Calculations on a substitutional gallium impurity at the indium site in Ca₂Zn₃In (Cm, No. 8) (substitution level 1/4) with r2SCAN yield a ΔE_sub of -0.08 eV. Calculations on a substitutional bromine impurity at the boron site (3-fold site) in Ti₃B₄ (Immm, No. 71) (with 25% bromine) with PBEsol yield an electronic density of states near the Fermi level (within about 0.4 eV) of 0.403 states/eV per atom. Calculations on Hf5TaRu6 (Immm) with vdW-DF-cx yield an electronic density of states near the Fermi level (within about 0.4 eV) of 0.487 states/eV per atom. Calculations on La₃Zn₂ (I4/mmm, No. 139) with PET-MAD-S 1.6 (machine-learned potential) yield a minimum optical phonon frequency ω_min at the Γ point (imaginary modes negative) of 50.65 1/cm. Calculations on the (010) facet of Ca₂YAu₂AgIn₃ (Amm2, No. 38) (20.3 Å slab) with MGGAC yield a work function of 3.19 eV. With r2SCAN, we obtain for Sr4IrRuO8 (Cmmm) a volume per atom of 13.8 A^3/atom. With SOGGA, we obtain for Ti2TaNi (P4/mmm) (remark: doubtful: it relaxed to a cell whose proportions differ from the given one's by over 8%) an electronic density of states near the Fermi level (within about 0.2 eV) of 0.952 states/eV per atom and a ⟨vF⟩ of 3.075 10⁵ m/s. Calculations on ScZnRhO4 (Imma) with r2SCAN yield a cell length a of 6.128 Å, a lattice parameter b of 6.156 Å and a c lattice constant of 8.406 Å.